Computed values

1. Cu2ZnSnS4 (space group I-4), As substituting for Zn, 1 in 4: HSE06 (remark: doubtful: it includes the strain energy of another functional's geometry) substitution energy 4.3 eV